compound; symmetry; theory; remark; enthalpy of mixing ΔH_mix from the F-43m end members HgS and PbS [meV per atom]
HgPb3S4; P-43m; PET-OMAD-S (machine-learned potential); doubtful: the cell and its end members may not have kept one structure; 15.02